Calculations on clinopyroxene NaGe<sub>2</sub>VO<sub>6</sub> with r2SCAN+U yield a bulk modulus K of 98 GPa.
With AFQMC on cohesion (against r2SCAN), we obtain for LiAlGeS<sub>4</sub> (space group No. 82) an auxiliary-field quantum Monte Carlo correction to the cohesive energy of 0.11 eV per atom.
Calculations on MgBe<sub>2</sub>Se<sub>3</sub> (space group No. 9) with derived from diffusion Monte Carlo on cohesion (with LDA's fixed nodes) and from the RPA on formation and cohesion (on r2SCAN's orbitals) yield a cohesive-energy deficit in the random-phase approximation (RPA) of 0.21 eV per atom.
With r2SCAN, we obtain for ScTi9N9 (space group P-1) a bulk modulus K of 259 GPa.